formula & case & method & remark & result \\
\hline
gaseous W(C2H4)(CO)4 & name: tetracarbonyl(ethylene)tungsten & G0W0@ωB97X-D3(BJ)//ωB97X-D3(BJ) & not checked against measurements & binding energy of occupied level 19, counted from the highest, with levels of like energy grouped 24.8 eV; binding energy of occupied level 20, counted from the highest, with levels of like energy grouped 33.8 eV; binding energy of occupied level 21, counted from the highest, with levels of like energy grouped 34.6 eV \\
gaseous Ni(CO)2(SMe2) & name: dicarbonyl(dimethyl sulfide)nickel & G0W0@ωB97X-D3(BJ)//ωB97X-D3(BJ) & not checked against measurements & binding energy of occupied level 19, counted from the highest, with levels of like energy grouped 23.4 eV; binding energy of occupied level 20, counted from the highest, with levels of like energy grouped 25.7 eV; binding energy of occupied level 21, counted from the highest, with levels of like energy grouped 34.1 eV \\
gaseous PtOBr & name: bromooxoplatinum & G0W0@ωB97X-D3(BJ)//ωB97X-D3(BJ) & not checked against measurements; a ground state's spin is unsure; spin-contaminated & binding energy of occupied level 19, counted from the highest, with levels of like energy grouped 30.7 eV \\
gaseous MoO2(OiPr) & name: isopropoxodioxomolybdenum & G0W0@ωB97X-D3(BJ)//ωB97X-D3(BJ) & not checked against measurements & binding energy of occupied level 19, counted from the highest, with levels of like energy grouped 27.8 eV; binding energy of occupied level 20, counted from the highest, with levels of like energy grouped 31.1 eV \\
gaseous AlCl(NiPr2) & name: chloro(diisopropylamido)aluminium & G0W0@ωB97X-D3(BJ)//ωB97X-D3(BJ) & not checked against measurements & binding energy of occupied level 19, counted from the highest, with levels of like energy grouped 22.4 eV; binding energy of occupied level 20, counted from the highest, with levels of like energy grouped 23.2 eV; binding energy of occupied level 21, counted from the highest, with levels of like energy grouped 24.5 eV; binding energy of occupied level 22, counted from the highest, with levels of like energy grouped 24.6 eV; binding energy of occupied level 23, counted from the highest, with levels of like energy grouped 24.9 eV; binding energy of occupied level 24, counted from the highest, with levels of like energy grouped 27.5 eV \\
gaseous V(tBu)Cl3 & name: (tert-butyl)trichlorovanadium & G0W0@ωB97X-D3(BJ)//ωB97X-D3(BJ) & not checked against measurements & binding energy of occupied level 19, counted from the highest, with levels of like energy grouped 16.4 eV; binding energy of occupied level 20, counted from the highest, with levels of like energy grouped 19.0 eV; binding energy of occupied level 21, counted from the highest, with levels of like energy grouped 23.3 eV; binding energy of occupied level 22, counted from the highest, with levels of like energy grouped 24.3 eV; binding energy of occupied level 23, counted from the highest, with levels of like energy grouped 26.3 eV \\
gaseous GaMe(OiPr) & name: isopropoxo(methyl)gallium & G0W0@ωB97X-D3(BJ)//ωB97X-D3(BJ) & not checked against measurements & binding energy of occupied level 19, counted from the highest, with levels of like energy grouped 25.8 eV; binding energy of occupied level 20, counted from the highest, with levels of like energy grouped 25.8 eV; binding energy of occupied level 21, counted from the highest, with levels of like energy grouped 29.9 eV \\
gaseous CoCp(chd) & name: (1,3-cyclohexadiene)(cyclopentadienyl)cobalt & G0W0@ωB97X-D3(BJ)//ωB97X-D3(BJ) & not checked against measurements & binding energy of occupied level 19, counted from the highest, with levels of like energy grouped 17.5 eV; binding energy of occupied level 20, counted from the highest, with levels of like energy grouped 17.9 eV; binding energy of occupied level 21, counted from the highest, with levels of like energy grouped 19.2 eV; binding energy of occupied level 22, counted from the highest, with levels of like energy grouped 19.7 eV; binding energy of occupied level 23, counted from the highest, with levels of like energy grouped 22.4 eV; binding energy of occupied level 24, counted from the highest, with levels of like energy grouped 22.9 eV \\
gaseous MoO2Cl(OtBu) & name: (tert-butoxo)chlorodioxomolybdenum & G0W0@ωB97X-D3(BJ)//ωB97X-D3(BJ) & not checked against measurements & binding energy of occupied level 19, counted from the highest, with levels of like energy grouped 24.7 eV; binding energy of occupied level 20, counted from the highest, with levels of like energy grouped 25.6 eV; binding energy of occupied level 21, counted from the highest, with levels of like energy grouped 28.3 eV; binding energy of occupied level 22, counted from the highest, with levels of like energy grouped 31.1 eV \\
gaseous Si(OMe)3(Me-amd) & name: (N,N'-dimethylacetamidinato)trimethoxysilane & G0W0@ωB97X-D3(BJ)//ωB97X-D3(BJ) & - & binding energy of occupied level 19, counted from the highest, with levels of like energy grouped 15.8 eV; binding energy of occupied level 20, counted from the highest, with levels of like energy grouped 15.9 eV; binding energy of occupied level 21, counted from the highest, with levels of like energy grouped 16.4 eV; binding energy of occupied level 22, counted from the highest, with levels of like energy grouped 17.2 eV; binding energy of occupied level 23, counted from the highest, with levels of like energy grouped 18.4 eV \\
gaseous NiCp2 & name: bis(cyclopentadienyl)nickel & G0W0@ωB97X-D3(BJ)//ωB97X-D3(BJ) & not checked against measurements & binding energy of occupied level 19, counted from the highest, with levels of like energy grouped 17.8 eV; binding energy of occupied level 20, counted from the highest, with levels of like energy grouped 22.3 eV; binding energy of occupied level 21, counted from the highest, with levels of like energy grouped 26.9 eV \\
gaseous VCl3(NMe2) & name: trichloro(dimethylamido)vanadium & G0W0@ωB97X-D3(BJ)//ωB97X-D3(BJ) & not checked against measurements & binding energy of occupied level 19, counted from the highest, with levels of like energy grouped 21.1 eV; binding energy of occupied level 20, counted from the highest, with levels of like energy grouped 24.0 eV; binding energy of occupied level 21, counted from the highest, with levels of like energy grouped 24.4 eV; binding energy of occupied level 22, counted from the highest, with levels of like energy grouped 28.6 eV \\